scalar-relativistic MP2 gives an isolated neutral As–Lu atom pair (lowest-lying state found, classical elastic scattering, repulsive part of the interaction, vs. relative kinetic energy) (remark: not checked against measurements) a diffusion cross-section Q⁽¹⁾ at E = 100 eV of 4.60 Å², a diffusion cross-section Q⁽¹⁾ at E = 300 eV of 2.95 Å² and a diffusion cross-section Q⁽¹⁾ at E = 1000 eV of 1.67 Å².